r2SCAN predicts that N₂SiSr (P2₁/c) (for T = 300 K) has a lattice thermal conductivity (a) of 3.5 W/(m K), a lattice thermal conductivity (b) of 4.3 W/(m K) and a lattice thermal conductivity (c) of 5.3 W/(m K).

r2SCAN gives Zn2ScSbO6 (R3) (at 300 K) a lattice thermal conductivity of 4.6 W/(m K), an isotopically pure lattice thermal conductivity of 4.7 W/(m K), a lattice thermal conductivity in 100 nm grains of 3.2 W/(m K), a lattice thermal diffusivity of 1.6 mm²/s, an isochoric heat capacity of 2.88 MJ/(m³ K) and a heat capacity weighted anharmonic linewidth percent of frequency of 2.7.

In experiments on V2O5 (Pmmn), the thermal conductivity is 4.4 W/(m K) (298 K). r2SCAN predicts that gamma′-vanadium pentoxide (Pnma) (for T = 300 K) has a lattice thermal conductivity (a) of 1.2 W/(m K), a lattice thermal conductivity (b) of 3.5 W/(m K) and a lattice thermal conductivity (c) of 1.7 W/(m K).

r2SCAN predicts that MgNa₂Sn (P6₃/mmc) (for T = 300 K) has a lattice thermal conductivity of 2.4 W/(m K), an isotopically pure lattice thermal conductivity of 2.4 W/(m K), a lattice thermal conductivity in 100 nm grains of 1.8 W/(m K), a lattice thermal diffusivity of 1.7 mm²/s, an isochoric heat capacity of 1.44 MJ/(m³ K) and a heat capacity weighted anharmonic linewidth percent of frequency of 2.9.

r2SCAN predicts that Ca2ScTaO6 (P21/m) (at 600 K) has a lattice thermal conductivity (a) of 2.3 W/(m K), a lattice thermal conductivity (b) of 2.8 W/(m K) and a lattice thermal conductivity (c) of 2.2 W/(m K).

r2SCAN+U predicts that YCrGeO5 (Pbam) (at 600 K) has a lattice thermal conductivity (a) of 3.3 W/(m K), a lattice thermal conductivity (b) of 4.8 W/(m K) and a lattice thermal conductivity (c) of 4.2 W/(m K).

r2SCAN predicts that ordered ZnSe₀.₅S₀.₅ (P3m1) (for T = 300 K) has a lattice thermal conductivity (a) of 18 W/(m K), a lattice thermal conductivity (b) of 18 W/(m K) and a lattice thermal conductivity (c) of 18 W/(m K).

r2SCAN predicts that tetragonal PdO (P42/mmc) (at 600 K) has a lattice thermal conductivity of 37 W/(m K), an isotopically pure lattice thermal conductivity of 40 W/(m K), a lattice thermal conductivity in 100 nm grains of 23 W/(m K), a lattice thermal diffusivity of 12 mm²/s, an isochoric heat capacity of 3.08 MJ/(m³ K) and a heat capacity weighted anharmonic linewidth percent of frequency of 0.82.

r2SCAN predicts that PdNb2O6 (C2/c) (at 600 K) has a lattice thermal conductivity (a) of 2.4 W/(m K), a lattice thermal conductivity (b) of 2.5 W/(m K) and a lattice thermal conductivity (c) of 4.6 W/(m K).

r2SCAN gives B₂C₂Mg (Cmce) (for T = 300 K) a lattice thermal conductivity (a) of 30 W/(m K), a lattice thermal conductivity (b) of 36 W/(m K) and a lattice thermal conductivity (c) of 11 W/(m K).

r2SCAN+U gives O₇Si₂VZr (C2) (for T = 600 K) a lattice thermal conductivity of 3.6 W/(m K), an isotopically pure lattice thermal conductivity of 3.6 W/(m K), a lattice thermal conductivity in 100 nm grains of 2.9 W/(m K), a lattice thermal diffusivity of 1.2 mm²/s, an isochoric heat capacity of 3.10 MJ/(m³ K) and a heat capacity weighted anharmonic linewidth percent of frequency of 4.5.

r2SCAN+U predicts that MgCoSiO4 (Pnma) (at 600 K) has a lattice thermal conductivity of 3.6 W/(m K), an isotopically pure lattice thermal conductivity of 3.7 W/(m K), a lattice thermal conductivity in 100 nm grains of 3.2 W/(m K), a lattice thermal diffusivity of 1.0 mm²/s, an isochoric heat capacity of 3.53 MJ/(m³ K) and a heat capacity weighted anharmonic linewidth percent of frequency of 3.6.

r2SCAN+U predicts that FeO₂₄P₆Ti₄ (P-1) (for T = 300 K) has a lattice thermal conductivity (a) of 2.1 W/(m K), a lattice thermal conductivity (b) of 2.1 W/(m K) and a lattice thermal conductivity (c) of 2.0 W/(m K).

r2SCAN+rVV10 predicts that GeP₂S₆ (R3) (for T = 300 K) has a lattice thermal conductivity (a) of 8.4 W/(m K), a lattice thermal conductivity (b) of 8.4 W/(m K) and a lattice thermal conductivity (c) of 1.9 W/(m K).

r2SCAN+U gives Ba₄LaMn₃O₁₂ (R-3m) (for T = 300 K) (remark: metallic, and in good metals electrons carry most of the heat; the lattice part leaves out scattering by electrons, so may be too high) a lattice thermal conductivity of 1.3 W/(m K), an isotopically pure lattice thermal conductivity of 1.3 W/(m K), a lattice thermal conductivity in 100 nm grains of 1.2 W/(m K), a lattice thermal diffusivity of 0.55 mm²/s, an isochoric heat capacity of 2.34 MJ/(m³ K) and a heat capacity weighted anharmonic linewidth percent of frequency of 4.2.

r2SCAN gives ordered In₀.₂₅Ga₁.₇₅O₃ (P-1) (for T = 600 K) a lattice thermal conductivity (a) of 4.8 W/(m K), a lattice thermal conductivity (b) of 5.2 W/(m K) and a lattice thermal conductivity (c) of 6.0 W/(m K).